First-principles data

[r2SCAN on r2SCAN+rVV10 geometries] free-standing (-111) slab of monoclinic (P21/c) ZrO2 with 6 cation layers, Zr-site Ga doping in the outermost metal layer, 2 Ga and 1 vacant O site per 44 Å² of film, uncapped (remark: not checked against measurements): ΔE_sol per Ga, β-Ga2O3 → m-ZrO2 = 0.577 eV per Ga, doping-induced change in the vacuum level difference (dopant-side surface minus opposite surface) = 0.27 eV